According to HSE06 on r2SCAN geometries, an O atom (bonded to 1 In, 1 Ga and 1 Zn at 1.82 to 2.15 Å) in a-InGaZnO4 obtained at a quenching rate of 3 K ps⁻¹ (undefected host, quenched structure no. 8) (remark: such values missed their lab check; a learned potential made the glass) has a quadrupole coupling C_Q of ¹⁷O of 5.27 MHz.
According to r2SCAN+rVV10//rev-vdW-DF2, dinickel silicide (110) [Pnma] (outer planes as cut: Si/Ni/Ni/Ni at depths of 0.0/0.1/0.5/0.8 Å, axes: 5.0 × 3.7 × 7.0 Å) (remark: not checked against measurements) has a surface energy of 2.51 J/m2.
According to PBEsol, Zn:ZrO2 in the antipolar Pbca phase, 3.12 cation% Zn, with compensating V_O on 1.56% of O sites (fully relaxed Zr31ZnO63 supercell, one special quasi-random structure) (remark: not checked against measurements) has a theoretical band gap (counting any defect levels) of 3.53 eV.
According to PBEsol + Landauer transport, P substituting for Si at the (113) twin boundary in C54 TiSi2 (areal solute density 2.79 atoms/nm², lattice parameters ordered a < b < c) (remark: the same calculation in r2SCAN missed its lab check on pure metals' clean boundaries; may not be converged) has a specific resistance added to the clean boundary's of 0.31 fΩ m², a specific resistance of 1.97 fΩ m², a mean electron reflection probability of 54.1 % and a Landauer conductance per area of 0.2754 ×10¹⁵ S/m².
According to harmonic transition-state theory on r2SCAN+rVV10//rev-vdW-DF2, the reaction Ni(EtCp)2* → Ni(EtCp)* + (EtCp)* on Ni/Si-terminated NiSi(111) (remark: the same calculation in rev-vdW-DF2 missed its lab check on barriers; only an estimate, as no saddle converged) has a log10 of the forward rate constant in s⁻¹ (200 °C) of 7.8, a log10 of the forward rate constant in s⁻¹ (300 °C) of 8.5, a log10 of the forward rate constant in s⁻¹ (400 °C) of 9.1, a log10 of the backward rate constant in s⁻¹ (300 °C, per site at unit coverages) of -18.4 and a log10 of the reaction probability per collision from the gas (300 °C) of 0.0.
At the rev-vdW-DF2 level, the Rh_2 cluster on fluorinated α-Al2O3(0001) (15.3 bridging F/nm²) (most stable configuration found, no reaction with the surface) (remark: the same calculation in r2SCAN+rVV10 missed its lab check) shows a binding energy per atom against isolated adatoms (positive if bound) of 1.71 eV, an energy to detach one atom as an isolated adatom of 3.41 eV, an energy per atom relative to the bulk metal of 4.28 eV and a binding energy per atom against free atoms (positive if bound) of 1.83 eV.
According to binary-encounter-Bethe (BEB) theory on Hartree-Fock orbitals with an ωB97M-V threshold, gaseous Ti(NMe2)2(OH)2 (name: bis(dimethylamido)dihydroxotitanium) (remark: not checked against measurements; Hartree-Fock's electronic state may differ from DFT's) has a total electron-impact ionization cross section at 8 eV of 0.00653 Å², a total electron-impact ionization cross section at 10 eV of 0.442 Å², a total electron-impact ionization cross section at 12 eV of 1.06 Å², a total electron-impact ionization cross section at 15 eV of 2.58 Å², a total electron-impact ionization cross section at 20 eV of 6.94 Å² and a total electron-impact ionization cross section at 30 eV of 14.0 Å².
At the B2GP-PLYP-D3(BJ)//ωB97X-D3(BJ) level, gaseous RhF(NH2)⁻ (triplet, anion of: amidofluororhodium) (remark: the singlet is spin-contaminated, so the true gap is probably about twice this) shows an electronic energy of the singlet relative to the triplet of 0.35 eV.
At the DD-RSH-CAM level, the P_i defect in bixbyite diindium trioxide [Ia-3] (remark: this charge state isn't settled) shows a distance from the P atom to its nearest neighbour, O (charge +5) of 1.52 Å, a distance from the P atom to its nearest neighbour, O (charge +4) of 1.52 Å and a distance from the P atom to its nearest neighbour, O (charge +3) of 1.58 Å.
At the r2SCAN on r2SCAN+rVV10 geometries level, intact adsorbed HF on uncovered (110) face of molybdenum (adsorption density 0.89 nm⁻²) (remark: at best metastable, as a reacted form is lower) shows a work function with the adsorbate of 4.63 eV.
According to r²SCAN, Mg on Hf's site next to a vacancy of O in HfO2 [Pca21] (in its lowest form at each charge) (remark: the supercell may bias an open shell's anisotropy; not checked against measurements) has a slope of the formation energy with tensile biaxial strain in the (001) plane (charge -1, Fermi level at the valence band top) of 36 meV/% and a slope of the formation energy with tensile strain under uniaxial stress along [100] (charge -1, Fermi level at the valence band top) of 41 meV/%.
According to r²SCAN, a Si vacancy defect near the (001) Si/Si3N4 interface (9.3 Å inside the Si as measured from interface 2, site with 4 bonds to Si, E_F = 0 (VBM of Si), relative to elemental Si) (remark: one site in one model; a nearby site is lower; a lower state of another sort isn't counted; not checked against measurements) has a formation energy (charge +2) of 4.09 eV, a formation energy (charge +1) of 3.94 eV and a formation energy (charge 0) of 3.95 eV.
At the PBEsol on r2SCAN+rVV10 geometries level, a free-standing (100) film of 6 cation layers cut from antipolar orthorhombic (Pbca) Hf0.5Zr0.5O2 (indexed on a 10.0 × 5.2 × 5.1 Å cell, Hf and Zr in alternate planes, 2×1 cell, bare) (remark: not checked against measurements) shows a surface energy (mean of both faces) of 1.69 J/m2, an energy relative to the bulk monoclinic (P21/c) phase of 508.0 meV per cation, an energy of the crystal that it was cut from relative to the bulk monoclinic (P21/c) phase of 40.9 meV per cation and a magnitude of the difference between its faces' vacuum levels of 0.00 eV.
At the r2SCAN+rVV10 level, pyridine adsorbed on bare TiN(100) (undissociated, 0.86 molecules/nm²) shows a shortest bond from adsorbate C to surface Ti of 2.26 Å, a shortest bond from adsorbate N to surface Ti of 2.07 Å, a largest change in C-C bond length on adsorption of 0.089 Å, a largest change in C-N bond length on adsorption of 0.073 Å and a largest change in C-H bond length on adsorption of 0.010 Å.
At the PBEsol level, a 3-atom Mo cluster on monolayer WSe2 (lowest form found, unreacted with the surface) (remark: the same calculation in r2SCAN+rVV10 missed its lab check; rests on an intact structure that is metastable against reacting with the surface) shows an energy to detach one atom as an isolated adatom of 3.29 eV.
According to rev-vdW-DF2, the reaction Ta(NH3)F2* → TaF2* + NH3* on N-terminated ε-TaN(10-11) (remark: this method puts whole depositions too far uphill) has a reaction energy (each species adsorbed separately) of -0.43 eV.
According to r2SCAN + Boltzmann transport, Al/CoSi2(111), Si-terminated, CaF2-type substrate, one adsorbed Al atom per cell (as-cut spacing of 0.77 Å from the top layer to the (Co) layer below, A = 147 Å² per surface cell) (remark: this method missed its lab check on pure metals) has a diffuseness 1 - p of electron scattering (share of drift momentum lost, 0 if specular) of 0.399, an added resistivity times thickness per surface of a thick film of 7.53 μΩ cm nm, a diffuse-scattering cross-section per defect of 12.6 Å² and a rise in resistivity times thickness over the clean surface's, scaled to one defect per nm² of 2.37 μΩ cm nm.
At the transition-state theory with Eckart tunneling on PW6B95-D3(BJ)//ωB97X-D3(BJ) level, the gas-phase protolysis Pt(CH2CHCH2)2 + N2H4 → Pt(CH2CHCH2)(NH2NH) + CH3CHCH2 (remark: the same calculation in ωB97M-V missed its lab check on rates) shows a log10 of the rate constant in cm³ molecule⁻¹ s⁻¹ (100 °C, high-pressure limit) of -23.3, a log10 of the rate constant in cm³ molecule⁻¹ s⁻¹ (200 °C, high-pressure limit) of -21.5, a log10 of the rate constant in cm³ molecule⁻¹ s⁻¹ (300 °C, high-pressure limit) of -20.2 and a log10 of the rate constant in cm³ molecule⁻¹ s⁻¹ (400 °C, high-pressure limit) of -19.2.
At the rev-vdW-DF2//r2SCAN+rVV10 level, a neutral Ga atom on Si's site in clean 2×1-reconstructed Si(001) with two top layers of Ge (lateral cell area of 2.36 nm²) (remark: r2SCAN+rVV10 missed its lab check; includes a rearrangement of the surface) shows a segregation energy from the ninth atomic layer to the third atomic layer (under a dimer row) (negative if favourable) of -0.30 eV.
According to r2SCAN+rVV10, the reaction O-HfCl2(OH)* + H2O → O-HfCl(OH)2* + HCl (co-reactant's ligand exchange; following O-H* + HfCl4 → O-HfCl3* + HCl and then O-HfCl3* + H2O → O-HfCl2(OH)* + HCl; the grafted Hf is bonded to one O and one OH of the surface) on α-cristobalite SiO2(101) with 4.9 Q3 silanols (single Si-OH) per nm² (lateral cell area of 1.63 nm²) (remark: not checked against measurements) has an adsorption energy before reaction (negative if bound) of -0.92 eV, a reaction energy (from the separated reactants to the separated products) of 0.31 eV, a reaction energy (from the separated reactants to the adsorbed products, before desorption) of -0.05 eV and a desorption energy of the gaseous product of 0.36 eV.
According to r2SCAN + a Boltzmann size-effect model, alpha-calcium metal ((111) single crystal, transport along [10-1], fully diffuse surface scattering (p = 0)) (remark: not checked against measurements) has a square-wire resistivity at 295 K (5 nm wide) of 30.7 μΩ cm, a square-wire resistivity at 295 K (10 nm wide) of 18.4 μΩ cm and a square-wire resistivity at 295 K (20 nm wide) of 12.1 μΩ cm.
At the B2GP-PLYP-D3(BJ)//ωB97X-D3(BJ) level, the gas-phase dissociative electron attachment e⁻ + GeMe(OH)2 → Ge(OH)2 + CH3⁻ (remark: not checked against measurements) shows a thermochemical threshold energy at 0 K of 1.01 eV.
According to r2SCAN+rVV10, the band of the twist of SiH2 bonded to two Ge (one mode per cell) at the reacting site after the step SiH2(g) → SiH2* (at neighbouring atoms of two dimers in one row (bare Ge and bare Ge)) on bare Si(001)-2×1 (A_cell = 2.4 nm²) (remark: the product may have lower forms) has a harmonic wavenumber of 571 cm-1 and a harmonic wavenumber with D in place of H of 406 cm-1.
At the PBEsol on r2SCAN geometries level, Co diffusion via vacancies in tungsten silicide [I4/mmm] (substituting for W, as a complex with a vacant W site) (remark: not checked against measurements; an upper bound; activation energies built on it missed their lab check) shows a migration barrier (within the (001) plane) of 6.51 eV, a upper bound on the migration barrier (in all three dimensions) of 7.00 eV and a top of the highest hop in which the guest moves (above the lowest guest-vacancy pair) of 3.47 eV.